DFT results

At the r2SCAN level, KBa2Al2F11 (I4/mmm) shows a volume of 16 Å^3/atom.

At the r2SCAN level, CaCdZn (P6_3/mmc) shows an E_form of -0.3 eV per atom.

At the r2SCAN+U+rVV10 fit to orders, Monte Carlo level, KYCo2O5 (P4/mmm) shows a Néel point from a spin-model fit to magnetic orders of 864 K.

According to r2SCAN+rVV10, beta-zinc metaphosphate has a crystal density of 3.22 g/cm3, an E_compound − E_competing phases of 31 meV/atom and a cohesive energy Ec of 5.11 eV per atom. Measurements on ZnP2O6 (amorphous) find a density of 2.88 g/cm³ (melt-quenched glass).